Within ωB97X-D3(BJ), gaseous RuO3F2⁻ (doublet, anion of: difluorotrioxoruthenium) is found to have a smallest O-Ru-O angle of 113 degrees and a largest O-Ru-O angle of 124 degrees.